First-principles data

aminated monoclinic HfO2(001) with 3.8 × 10¹⁴ cm⁻² bridging NH2 and 3.8 × 10¹⁴ cm⁻² bridging OH, O atom (bonded to H and C; donating an H bond to O) of intact adsorbed HCOOH, surface concentration Γ = 0.95 nm⁻²
functional: r²SCAN on r²SCAN+rVV10 geometries
remark: the surface is metastable, as it has a lower form; at best metastable, as a reacted form is lower
Bader charge of O (ground state): -1.23 e
Bader charge of O (with the core hole, counting its charge): -0.72 e
adsorbate's gain of Bader electrons with the core hole (which overstates the charge transfer): 0.20

hydroxylated β-Ga2O3(010) surface with 5.8 terminal and 5.8 bridging OH groups per nm², surface O atom (bonded to 2 Ga, and to Ga of the adsorbate; 1.8 Å below the adsorbate-free surface's top heavy atom) beside the adsorbed product of the step O-GaEt2* + H2O → O-GaEt(OH)* + C2H6 (earlier: GaEt3 binds at O-H and loses Et as C2H6), surface concentration Γ = 0.73 nm⁻²
functional: r²SCAN on r²SCAN+rVV10 geometries
remark: the product may have lower forms
Bader charge of O (ground state): -1.28 e
Bader charge of O (with the core hole, counting its charge): -0.77 e

baddeleyite (ZrO2), Sr(Zr)-Al(Zr) pair, defect charge of -3
functional: r2SCAN
Bader charge of O (one atom 3.1 Å from the defect's centre): -1.42 e
Bader charge of O (one atom 3.2 Å from the defect's centre): -1.35 e
Bader charge of O (mean over 2 atoms 3.3 Å from the defect's centre): -1.29 e
Bader charge of O (one atom 3.4 Å from the defect's centre): -1.43 e
Bader charge of O (one atom 3.5 Å from the defect's centre): -1.30 e
Bader charge of O (one atom 3.8 Å from the defect's centre): -1.42 e

alpha-Al2O3, Y(Al)-Y(Al) pair, defect charge of 0
functional: r2SCAN
Bader charge of O (one atom 3.3 Å from the defect's centre): -1.60 e
Bader charge of O (one atom 3.5 Å from the defect's centre): -1.63 e
Bader charge of O (one atom 3.6 Å from the defect's centre): -1.60 e
Bader charge of O (one atom 3.7 Å from the defect's centre): -1.68 e
Bader charge of O (one atom 4.0 Å from the defect's centre): -1.63 e
Bader charge of Al (one atom 4.2 Å from the defect's centre): 2.51 e

α-cristobalite SiO2(101) with 4.9 single silanols per nm², surface O atom (bonded to Si; 2.8 Å below the adsorbate-free surface's top heavy atom) beside adsorbed atomic F, coverage 0.61 per nm²
functional: r²SCAN on r²SCAN+rVV10 geometries
remark: at best metastable, as a reacted form is lower; a bond of the surface opens; less sure, as electrons probably drifted into a level that the hole pulls down
Bader charge of O (with the core hole, counting its charge): -0.78 e
local spin moment of O (with the core hole): 0.12 μB

hexagonal La2O3 in No. 164, H(i)-Y(La) pair, defect charge of -1
functional: r2SCAN
Bader charge of O (one atom 3.2 Å from the defect's centre): -1.45 e
Bader charge of O (mean over 2 atoms 3.8 Å from the defect's centre): -1.39 e
Bader charge of O (mean over 2 atoms 4.1 Å from the defect's centre): -1.36 e
Bader charge of La (mean over 2 atoms 4.6 Å from the defect's centre): 2.08 e
Bader charge of O (one atom 4.9 Å from the defect's centre): -1.45 e
Bader charge of O (one atom 5.0 Å from the defect's centre): -1.36 e